Computed values

[r2SCAN+rVV10] SbSi2Te4 (C2/m): elongation ratio of the Wulff shape = 1.1, flatness of the crystal's equilibrium form = 1.278, area fraction of the dominant facet family in the Wulff shape = 25 %, Wulff-averaged surface energy = 0.30 J/m^2, E_form (5 nm NP) = 0.173 eV/atom, sphericity (Wulff construction) = 0.93